Task: estimate the r2SCAN+rVV10 with HSE06 band edges result for the Pm3̄m Sc₃InN(100)/Pnma SrCaSn(100) contact (remark: this method failed a lab check: a barrier's change between two metals on one substrate).
Answer: Schottky barrier to the conduction band -0.0634 eV and Schottky barrier to the valence band 0.683 eV